Sr2PbO4 (space group Pbam, #55) by HSE06 with spin-orbit coupling where it matters, at 300 K -> m*_DOS,e (HSE06) 0.40 mₑ
ZnBeGe2N4 (space group Pc, #7) by HSE06 with spin-orbit coupling where it matters, at 300 K -> m*_DOS,e (HSE06) 0.28 mₑ
CuTaO3 (space group R-3c, #167) by HSE06 with spin-orbit coupling where it matters, at 300 K -> m*_DOS,e (HSE06) 1.95 mₑ